Computed values

Crystal  Space group  System  Functional  Remark  Single-atom (Einstein) wavenumber (stiffest axis, with all other atoms held) [cm-1]  Single-atom (Einstein) wavenumber (middle axis, with all other atoms held) [cm-1]  Single-atom (Einstein) wavenumber (softest axis, with all other atoms held) [cm-1]
quartz (O2Si)  P3221  B–K complex (B_Si–K_i), charge 0, C1 symmetry, atom: the defect's B, with 4 O as neighbours  r²SCAN  the structure may be metastable in r2SCAN  961  829  721